Calculated properties

According to HSE06 ΔSCF on r2SCAN+rVV10 geometries, a surface Al atom (bonded to 3 O, and to N of the adsorbate; 0.4 Å above the adsorbate-free surface's top heavy atom) beside intact adsorbed SiH3(NiPr2) on clean α-Al2O3(0001) slab (coverage 0.73 per nm²) (remark: its lab check passed, but had no case like this; at best metastable, as a reacted form is lower) has a XPS chemical shift of Al 2p3/2 from the substrate component of -0.39 eV.